Computed values

r2SCAN+rVV10 run on orthorhombic Sc3AlSi2 (space group Immm) finished: near-Fermi-level density of states (DOS, window half-width ≈ 0.2 eV) = 0.541 states/eV per atom
r2SCAN+rVV10 run on BaAu (space group P63/mmc) finished: near-Fermi-level density of states (DOS, window half-width ≈ 0.2 eV) = 0.604 states/eV per atom, average band velocity magnitude at E_F = 4.380 10⁵ m/s
r2SCAN-L run on tetragonal Sr2Ca2As2S (space group I4/mmm) finished: volume = 29.9 Å3/atom
MVS run on orthorhombic Ca2Mg2Au4AlGa (space group C222), (010) in-plane biaxial strain of -4.5%, no out-of-plane cell relaxation finished: computed band gap = 0.00 eV
DD-r2SCANH run on orthorhombic BaAu2SiSe4 (space group I222) finished: computed band gap = 2.03 eV
HSE run on trigonal Cu3AuInSn (space group P3m1) finished: near-Fermi-level density of states (DOS, window half-width ≈ 0.2 eV) = 0.265 states/eV per atom
GFN1-xTB (tight binding) run on rhombohedral InGa3P3As (space group R3m) finished: volume = 23.4 Å3/atom
r²SCAN run on tetragonal Pt3AuZn4 (space group P4/mmm) finished: E_form = -0.52 eV atom⁻¹
r2SCAN+D3(BJ) run on trigonal CsKAg2Te2 (space group P-3m1) finished: harmonic average of the effective mass of holes over crystal directions = 0.190 m₀
PET-OMAD-S (machine-learned potential) run on trigonal BaGe2Te3 (space group P-3m1) finished: volume = 30.9 Å3/atom
r²SCAN run on tetragonal IrNiCu2 (space group P4mm) finished: volume = 12.0 Å3/atom
PBEsol+U run on Hg4Zn2S3Se3 (space group P3m1), -2.25% biaxial strain in the (0001) plane finished: volume = 24.1 Å3/atom
HSEsol run on MgRh2Zn (space group Fm-3m), on the lattice of MgRh2Si finished: computed band gap = 0.00 eV
PET-MAD-S 1.6 (machine-learned potential) run on monoclinic PbCd4Te2Se3 (space group Cm) finished: volume = 32.6 Å3/atom
r²SCAN run on orthorhombic AgCNS finished: maximum first-shell bond length around silver = 2.186 Å
BEEF-vdW run on tetragonal RuRhPt2 (space group P4/mmm) finished: stiffness matrix element C13 = 189.5 GPa, stiffness matrix element C33 = 352.1 GPa, stiffness matrix element C44 = 150.7 GPa, Hill-averaged Poisson ratio = 0.292, polycrystalline longitudinal elastic wave velocity v_l = 4.922 km/s, aggregate shear-wave velocity V_S = 2.669 km/s
rev-vdW-DF2 run on trigonal TiSb2Rh9 (space group P-3m1) (remark: doubtful: it includes the strain energy of another functional's geometry) finished: E_form = -0.24 eV atom⁻¹
r²SCAN run on cubic MnIr2Al (space group Fm-3m), fixed MnCo2Al cell finished: near-Fermi-level density of states (DOS, window half-width ≈ 0.2 eV) = 0.462 states/eV per atom, average band velocity magnitude at E_F = 3.138 10⁵ m/s, spin polarization near the Fermi level = 98.86 %, max. atomic spin moment m_s = 3.370 Bohr magnetons
MS2 run on orthorhombic Ba2SiGe (space group Amm2) finished: near-Fermi-level density of states (DOS, window half-width ≈ 0.2 eV) = 0.296 states/eV per atom
PBEsol+SOC run on monoclinic MoTeS4 (space group P2/m), (100)-plane biaxial strain: +3% finished: near-Fermi-level density of states (DOS, window half-width ≈ 0.2 eV) = 0.350 states/eV per atom, max. atomic spin moment m_s = 1.662 Bohr magnetons, maximum absolute site-resolved orbital moment m_orb = 0.054 Bohr magnetons
HSE run on monoclinic Ca2NbO3 (space group C2/m) (remark: doubtful: a missing or small moment may come from starting with too little spin, or none) finished: computed band gap = 0.00 eV
r2SCAN+D3(BJ) run on trigonal SbS (space group P-3m1) finished: lattice constant a = 3.954 Å, c = 22.66 Å, D_calc = 4.996 g/cc, mean distance to the closest neighbouring atom = 2.734 Å
PET-OMat-S (machine-learned potential) run on trigonal In4P2AsSb (space group P3m1) finished: stiffness matrix element C44 = 15.51 GPa, Hill-averaged Poisson ratio = 0.317, H_V (empirical estimate) = 2.964 GPa, polycrystalline longitudinal elastic wave velocity v_l = 3.817 km/s, aggregate shear-wave velocity V_S = 1.977 km/s, Debye temperature from elastic wave velocities = 212.8 K
HSE run on orthorhombic Al3NP2 (space group Imm2), pressurized to 15 GPa finished: volume = 14.8 Å3/atom
PBEsol+D3 run on rhombohedral KMg4P3 (space group R-3m) (remark: without LO-TO splitting) finished: ω_max(Γ) = 405 cm^-1
DFT-LDA run on Mg3HgS4 (space group Cmmm) (remark: doubtful: the gap is so narrow that the bands may be crossed or inverted) finished: computed band gap = 0.03 eV
r2SCAN+D3(BJ)-ATM run on orthorhombic TiSi3C4 (space group Pmm2), (001)-plane biaxial strain: -0.5% (remark: without LO-TO splitting) finished: ω_max(Γ) = 854 cm^-1
GGA-PBEsol run on trigonal LiYTe2 (space group P3m1) finished: lowest zone-center optical phonon frequency (negative if imaginary) = 78.72 cm^-1, average ε_∞ = 7.574, lattice thermal conductivity at room temperature, averaged over x, y and z = 4.224 W/(m K), κ_lat ⊥ c at room temperature = 5.434 W/(m K), lattice thermal conductivity parallel to c (300 K) = 1.806 W/(m K), lattice thermal conductivity (κ_xx + κ_yy + κ_zz)/3 at room temperature with one isotope per element = 4.273 W/(m K)
GFN1-xTB (tight binding) run on orthorhombic SnCGeSi5 (space group Pmm2) finished: volume = 20.3 Å3/atom
HSEsol run on orthorhombic SnGe (space group Pmna) (remark: without LO-TO splitting) finished: ω_max(Γ) = 279 cm^-1
HSE run on tetragonal YFe2GeSi (space group I4mm), (001)-plane biaxial strain: +1.5% (remark: doubtful: it relaxed to a cell whose proportions differ from the given one's by over 8%) finished: volume = 16.9 Å3/atom
r2SCAN+D3(BJ) run on trigonal VSSe (space group P3m1), fixed HfSSe cell finished: total magnetic moment per atom = 0.37 Bohr magnetons per atom